Simulation summary

- LaNiBN in P4/nmm, (100) surface, 5.6 Å film: r2SCAN work function 2.84 eV
- InCu7O4 in C2/m, point defect Cu_i[0], 24-atom host supercell: PBE largest shift of a host atom 1.262 Å
- TiNbAlC in P-3m1, point defect C_i[0], 32-atom host supercell: PBE largest shift of a host atom 0.189 Å
- w-aluminum nitride, point defect Al_i[0], Al-rich limit, 36-atom supercell: PET-OMat-S (machine-learned potential) formation energy 8.63 eV